Simulation summary

[DFT-PBEsol] BiAgBa (P63/mmc): bulk elastic modulus = 40 GPa
[PBE0@PBE] GaInO3 II, -1.5% uniaxial strain along [0001]: calculated band-gap energy = 3.90 eV; vs experimental value: unstrained GaInO3 (β-Ga2O3 type, C2/m): band gap = 3.3 eV (approximate)
[RPBE] beta-Si3N4, -2.4% biaxial strain in the (10-10) plane: calculated direct gap Eg,dir = 4.671 eV; vs experimental value: unstrained Si3N4 (γ, spinel, Fd-3m): band gap = 5.05 eV (direct)
[PET-OMAD-S (machine-learned potential)] MgCaAsBr (Pmm2), at 2 GPa: cell volume per atom = 23.4 Å3/atom